First-principles data

YHfHgGa$_2$ intermetallic (Pmc2$_1$, No. 26), treated as non-magnetic | r²SCAN | bulk modulus B 94 GPa
GdTl intermetallic (P4/mmm, No. 123) | r²SCAN | bulk modulus B 57 GPa